Calculated properties

| Crystal | Space group | Functional | V/N [Å^3/atom] |
|---|---|---|---|
| TcC | Pm3̄m, No. 221 | r²SCAN | 11 |
| BiAsO₃ | P2₁/c, No. 14 | r²SCAN+D4 | 15 |
| MnCoP8 | P-1 | r²SCAN | 15 |
| NaSrHgBi | F-43m | r²SCAN+rVV10 | 30 |